DFT results

When Cs3IO(IO3)2 (space group P1) (wavelength: 1064) is calculated with at 1064 nm, r2SCAN carried to HSE06's gap by Miller's rule, the maximum phase-matched effective nonlinear coefficient at 1064 nm is 4.69 pm/V, the phase-matched figure of merit d_eff²/n³ at 1064 nm is 3.93 pm²/V², the Kurtz–Perry effective NLO coefficient dKP at a fundamental wavelength of 1064 nm is 6.23 pm/V and the largest nonlinear optical coefficient d at 1064 nm with all waves polarised in the same direction is 10.88 pm/V.